A neutral Br vacancy (next to 8 Br, 2 La, 1 Na and 1 Sr) in LaSrNaBr₆ in P3 (27-atom cell) was studied in r2SCAN, where its net spin moment of the cell equals 1 μB and its largest spin moment on one atom equals 0.240 μB. Within LDA, a neutral In vacancy (site 2 of 2) in ordered In₀.₆Al₀.₄N in R3̄m (40-atom cell) (remark: doubtful) is found to have a net spin moment of the cell of 0.053 μB and a largest spin moment on one atom of 0.003 μB. A neutral Se vacancy in Sr₃SSe₂ in Immm (30-atom cell) was studied in PBEsol (remark: doubtful), where its net spin moment of the cell equals 0.145 μB and its largest spin moment on one atom equals 0.003 μB. Within PBEsol, a neutral As vacancy (site 1 of 6) in Al₇As₆Sb in R3m (42-atom cell) (remark: doubtful) is found to have a net spin moment of the cell of 0.375 μB and a largest spin moment on one atom of 0.021 μB. A neutral F interstitial in KNa2P in Pmmn (32-atom cell) was studied in optB88-vdW (remark: doubtful), where its net spin moment of the cell equals 0.001 μB and its largest spin moment on one atom equals 0.001 μB. Within r2SCAN+rVV10, a neutral Mo vacancy in MoBr4 in C2/m (30-atom cell) (remark: doubtful: the cell, or its vacuum, may be too small for this result) is found to have a net spin moment of the cell of 4 μB and a largest spin moment on one atom of 0.915 μB. A neutral U vacancy in UNiO4 in Imma (24-atom cell) was studied in PBEsol (remark: doubtful: the moment doesn't fit the electron count, so bands are partly filled on this k-mesh), where its net spin moment of the cell equals 4.444 μB and its largest spin moment on one atom equals 0.819 μB. Within vdW-DF2, a neutral Ba vacancy in RuLaBa₂O₆ in R3̄ (30-atom cell) (remark: not the ground state; doubtful: the moment doesn't fit the electron count, so bands are partly filled on this k-mesh) is found to have a net spin moment of the cell of 5.439 μB and a largest spin moment on one atom of 1.837 μB. A vanadium atom occupying a Zn lattice site in Ga₂ZnO₄ spinel (1 in 4) was studied in WC (remark: doubtful: the moment doesn't fit the electron count, so bands are partly filled on this k-mesh), where its net spin moment of the cell equals 2.708 μB and its largest spin moment on one atom equals 2.337 μB. Within vdW-DF-cx, N substituting for O (3-fold site) in Sr2Ta2O7 in C2/m (1 in 21) is found to have a net spin moment of the cell of 1 μB and a largest spin moment on one atom of 0.699 μB. An O atom occupying a N lattice site (site 1 of 2) in ZnMn₄N₃ in P6₃/mmc (5.56% O) was studied in HSE06, where its net spin moment of the cell equals 95.2 μB and its largest spin moment on one atom equals 3.893 μB. Within PBEsol, a neutral Ni vacancy (site 3 of 7) in Ni₁₄PdCo in Amm2 (48-atom cell) (remark: doubtful) is found to have a net spin moment of the cell of 32.43 μB.